DFT results

formula & symmetry & functional & remark & energy of mixing from HfZrS2Se2 and HfTiS2Se2 in the Cm structure [meV/atom] \\
\hline
Hf2ZrTiS4Se4 & P1 & PET-OMAD-S+D3(BJ) (machine-learned potential) & doubtful: the cell and its end members may not have kept one structure & 5.065 \\